Simulation summary

tetragonal AuGa₂In (space group P4/mmm, #123) / rSCAN / electronic DOS in a window of about ±0.2 eV centered on the Fermi energy 0.381 states/eV per atom
cubic VW (space group Pm3̄m, #221) / HSEsol / electronic DOS in a window of about ±0.2 eV centered on the Fermi energy 0.675 states/eV per atom / mean Fermi velocity ⟨v_F⟩ 6.842 10⁵ m/s